First-principles data

Formula & System & Theory & Remark & Integrated IR intensity of a single line as high as the loss peak, per cell [km/mol] \\
\hline
amorphous SiO2 with 4.1 OH per nm² & loss peak (mostly the bend of OH bonded to Hf and Si) in the infrared difference spectrum (after less before, reacting groups only, field normal to the surface, 20 cm-1 line width) of the step O-H* + O-HfBr3* → (O)2HfBr2* + HBr (earlier: HfBr4 binds at O-H and loses Br as HBr), 1.5 nm² cell & r2SCAN+rVV10 & not checked against measurements; one small patch, and a learned potential made the glass; the product may have lower forms & 94 \\
β-Si$_3$N$_4$(0001) with surface densities of 6.0 nm⁻² for NH$_2$ and 6.0 nm⁻² for NH & loss peak (mostly the wag of NH2 bonded to two Si) in the infrared difference spectrum (after less before, reacting groups only, field normal to the surface, 20 cm-1 line width) of the step N-MoCl4* + NH3 → N-MoCl3(NH2)* + HCl (earlier: MoCl5 binds at N-H and loses Cl as HCl; one surface proton had also moved), in-plane cell area of 1.5 nm² & r2SCAN+rVV10 & not checked against measurements; the product may have lower forms & 11 \\
bare Mo(110) & loss peak (mostly the symmetric C-H stretch of CH3 bonded to O) in the infrared difference spectrum (after less before, reacting groups only, field normal to the surface, 20 cm-1 line width) of the step OMe* → O* + CH3* (earlier: OMe is adsorbed alone), 1.1 nm² cell & r2SCAN+rVV10 & not checked against measurements; the product may have lower forms & 18 \\
amorphous InGaZnO$_4$ with 6.9 OH/nm² & loss peak (mostly the O-H stretch of hydrogen-bonded OH bonded to In and Zn) in the infrared difference spectrum (after less before, reacting groups only, field normal to the surface, 20 cm-1 line width) of the step O-H* + AlMe3 → O-AlMe2* + CH4, in-plane cell area of 1.2 nm² & r2SCAN+rVV10 & not checked against measurements; one small patch, and a learned potential made the glass; the product may have lower forms & 7.9 \\